Within DFT (PBEsol), orthorhombic CoMnNiPd [Pmm2] (+0.75% biaxial strain in the (100) plane) is found to have a lattice constant a of 2.622 Å, a lattice constant b of 3.586 Å, a lattice constant c of 5.242 Å, a density of 9.399 g/cm³, a mean distance to the nearest neighbour of 2.473 Å and a shortest distance from Ni to its first shell of neighbours of 2.499 Å. rhombohedral AsF6Tl [R-3] was studied in DFT (PBEsol), where its mean electron effective mass equals 1.02 m_e. Within optB86b-vdW, orthorhombic Si5Ta3 [Pmmm] is found to have a density of states within about 0.2 eV of the Fermi level of 0.366 states/eV per atom. Within optB86b-vdW, orthorhombic B3GaN2P2 [Pmm2] (at 8 GPa) is found to have a mean electron effective mass of 0.42 m_e. BaSrNb2O6 [P4/mmm] (+3% biaxial strain in the (100) plane, other dimensions held) was studied in DFT (PBE) (remark: doubtful), where its energy relative to the unstrained cell equals 29.23 meV/atom. tetragonal Al2IrRh [P4/mmm] was studied in r²SCAN+rVV10 (remark: doubtful: it includes the strain energy of another functional's geometry), where its formation energy equals -1.1 eV/atom. Within r²SCAN+rVV10, trigonal PtS4Sn [P-3m1] (+2% biaxial strain in the (0001) plane) is found to have a volume of 21 Å³/atom. Within PBE+D4, trigonal GaInNSb [P3m1] is found to have a density of states within about 0.2 eV of the Fermi level of 0.216 states/eV per atom. Within DFT (PBEsol), rhombohedral KLiNbO6Ta [R3] is found to have a volume of 12 Å³/atom. Within SevenNet-0 (machine-learned potential), Co3Pd4Sn4 [P3m1] is found to have a formation energy of -0.2 eV/atom. Within PBE+D3, trigonal GeO8Si3 [P312] (remark: doubtful: it includes the strain energy of another functional's geometry) is found to have an energy relative to the P3 order of -1.496 meV/atom. Within MACE-MPA-0 (machine-learned potential), trigonal AsO6PbSb [P312] is found to have a formation energy of -1.5 eV/atom.